With r2SCAN+rVV10, we obtain for titanium at an interstitial site (Ti_i) in cadmium telluride (CdTe) (remark: the spin is unsure; a lower state may be missing) a number of unpaired electrons per defect of charge +3 of 1, a number of unpaired electrons per defect of charge +2 of 2, a number of unpaired electrons per defect of charge +1 of 3, a Ti local moment for q = +3 (PAW sphere) of 0.93 μ_B, a Ti local moment for q = +2 (PAW sphere) of 1.64 μ_B and a Ti local moment for q = +1 (PAW sphere) of 2.03 μ_B.

With r2SCAN+rVV10, we obtain for interstitial Ta in cristobalite-like GeSe2 [I-42d] (remark: the spin is unsure; a lower state may be missing) a number of unpaired electrons per defect of charge +3 of 2, a number of unpaired electrons per defect of charge +2 of 1, a number of unpaired electrons per defect of charge 0 of 1, a number of unpaired electrons per defect of charge -2 of 1, a number of unpaired electrons per defect of charge -3 of 0.0 and a Ta local moment for q = +3 (PAW sphere) of 1.10 μ_B.

With r2SCAN+rVV10, we obtain for rhodium at the magnesium position (Rh_Mg) in ZnMgSe2 [P-4m2, no. 115] (ordered alloy) (remark: the spin is unsure) a number of unpaired electrons per defect of charge +2 of 1, a number of unpaired electrons per defect of charge +1 of 2, a number of unpaired electrons per defect of charge 0 of 3, a number of unpaired electrons per defect of charge -1 of 2, a Rh local moment for q = +2 (PAW sphere) of 0.60 μ_B and a Rh local moment for q = +1 (PAW sphere) of 1.22 μ_B.

Calculations on strontium at the boron position (Sr_B) in cubic boron arsenide [F-43m, no. 216] with DFT-r2SCAN yield a number of unpaired electrons per defect of charge +1 of 0.0, a number of unpaired electrons per defect of charge 0 of 1, a number of unpaired electrons per defect of charge -1 of 0.0 and a Sr local moment for q = 0 (PAW sphere) of 0.03 μ_B.

Calculations on lithium at the aluminum position (Li_Al) in Al2SbAs [P-4m2, no. 115] (ordered alloy) with r2SCAN+rVV10 yield a number of unpaired electrons per defect of charge -1 of 1, a number of unpaired electrons per defect of charge -2 of 0.0 and a Li local moment for q = -1 (PAW sphere) of 0.01 μ_B.

With DFT-r2SCAN, we obtain for gold at the titanium position (Au_Ti) in tetragonal BTO [P4mm, no. 99] (remark: the perfect host is probably unstable at 0 K; the spin is unsure) a number of unpaired electrons per defect of charge +1 of 0.0, a number of unpaired electrons per defect of charge -1 of 0.0, a number of unpaired electrons per defect of charge -2 of 1, a number of unpaired electrons per defect of charge -3 of 0.0 and an Au local moment for q = -2 (PAW sphere) of 0.51 μ_B.

With DFT-r2SCAN, we obtain for lead at the boron position (Pb_B) in zinc-blende boron phosphide a number of unpaired electrons per defect of charge +1 of 0.0, a number of unpaired electrons per defect of charge 0 of 1 and a Pb local moment for q = 0 (PAW sphere) of 0.03 μ_B.

With DFT-r2SCAN, we obtain for silver at the boron position (Ag_B) in Al7BN8 [Cm, no. 8] (ordered alloy) (remark: the spin is unsure) a number of unpaired electrons per defect of charge -1 of 1, a number of unpaired electrons per defect of charge -2 of 0.0 and an Ag local moment for q = -1 (PAW sphere) of 0.27 μ_B.